formula & symmetry & theory & formation energy [eV per atom] \\
\hline
Ba2Ag3GaSn4 & P-4m2 & r2SCAN & -0.44 \\